Computed values

We ran HSE06 hybrid DFT on substitutional oxygen on the fluorine site (site 3 of 6) in a sheet of Ag1 F12 Nb2 (site fraction 1/24) and found that its calculated widest gap near the Fermi level is 3.189 eV and its calculated gap between filled and empty levels is 0.000 eV.

When a tetragonal Bi1 Nb1 Zr2(110) slab (P4/mmm) (7.8 Å slab) is calculated with DFT (PBEsol), the density of states within about 0.2 eV of the Fermi level is 1.135 states/eV per atom.

When La substituting for Sr (14-fold site) in Sr5Al6 (P-6m2) (1 in 20) is calculated with r2SCAN+SOC, the substitution energy is -0.64 eV.

We ran r2SCAN meta-GGA on a monoclinic Ba1 N3 W1(010) slab (C2/m) (5.8 Å slab) and found that its electron affinity is 1.68 eV.

When the (001) surface of Zr8Cu (I4/mmm) (6.3 Å film) is calculated with DFT (PBEsol), the work function is 3.67 eV.

When tetragonal Al2 Nb1 Ni1 (I-4m2) is calculated with HSE06 hybrid DFT, the calculated band gap is 0.00 eV.

We ran HISS+SOC on a monoclinic dicadmium stannate(110) slab (C2/m) (12.5 Å slab) and found that its electron affinity is 4.70 eV.

We ran r2SCAN meta-GGA on an orthorhombic Al1 Ti4(100) slab (Imma) (8.8 Å slab) and found that its surface energy is 2.07 J/m2.

We ran HSE06 hybrid DFT on a rhombohedral Cr1 Ta12(10-11) slab (R-3m) (13.8 Å slab) and found that its work function is 4.16 eV.

When orthorhombic Ba1 Br3 Ca1 Cl4 Cs4 I1 (Amm2) is calculated with r2SCAN meta-GGA (remark: doubtful: the cell and its end members may not have kept one structure), the energy of mixing from Cs4Ca2Cl4IBr3 and Cs4Ba2Cl4IBr3 in the Amm2 structure is -3.809 meV/atom.

When substitutional indium on the chromium site in trigonal Cr1 N6 V1 W4 (P3m1) (site fraction 1/4) is calculated with r2SCAN meta-GGA (remark: doubtful), the density of states within about 0.4 eV of the Fermi level is 0.327 states/eV per atom, the spin polarisation near the Fermi level is -2.88 %, the net spin moment of the cell is 3.479 μB and the largest spin moment on one atom is 2.872 μB.

We ran PET-OMat-S (machine-learned potential) on tetragonal Al1 Fe1 O4 (I41md) (remark: not the ground state) and found that its elastic constant C44 is 82.23 GPa, its Poisson's ratio (Hill average) is 0.329, its longitudinal speed of sound in a polycrystal is 7.183 km/s, its transverse speed of sound in a polycrystal is 3.630 km/s and its elastic Debye temperature is 567.0 K.